{"formula": "fcc Ir Σ3(112)[1-10] symmetrical tilt grain boundary with W solute", "case": "most stable site, one solute atom per 0.72 nm²", "xc": "r2SCAN", "distance from the W solute to the nearest Ir atom [Å]": 2.65, "W solute charge from Bader analysis [e]": 1.35, "Voronoi volume of the W solute [Å3]": 14.0}